First-principles data

nitrogen replacing a dangling-bond silicon atom back-bonded to three silicon atoms close to the Si(001)–Si₂N₂O interface, 1.0 Å into the Si from interface 2 / HSE (remark: one site in one model; this method missed its lab check) / isotropic 29Si hyperfine parameter at the most spin-polarized atom in charge state -1 -475.9 MHz
Si dangling bond (backed by two O and one Si) with added S near the interface of SiO2 on Si(001) (model 2), 0.9 Å into the amorphous SiO2 from interface 1 / HSE (remark: one site in one model; the passivant also bonds to other atoms; its rebonding leaves an atom further out short of a bond; this method missed its lab check) / isotropic 29Si hyperfine parameter at the most spin-polarized atom in charge state 0 -199.0 MHz
O vacancy near the SiO₂/Si₀.₇₅Ge₀.₂₅(001) interface, with Si₀.₇₅Ge₀.₂₅ strained to Si, 0.4 Å into the amorphous SiO2 from interface 1, at a site bonded to 2 Si / HSE (remark: one site in one model; this method missed its lab check) / isotropic 29Si hyperfine parameter at the most spin-polarized atom in charge state +1 -433.2 MHz
O vacancy near the interface of nitrided SiO2 on 4H-SiC(11-20), 0.6 Å into the amorphous SiO2 from interface 1, at a site bonded to 2 Si / HSE (remark: one site in one model; this method missed its lab check) / isotropic 29Si hyperfine parameter at the most spin-polarized atom in charge state -1 -753.7 MHz